compound  system  method  remark  vertical detachment energy (VDE) of the anion [eV]
gaseous GeEt3Cl  name: chlorotriethylgermane  ωB97M-V//ωB97X-D3(BJ)  not checked against measurements; the ion is at best metastable  1.97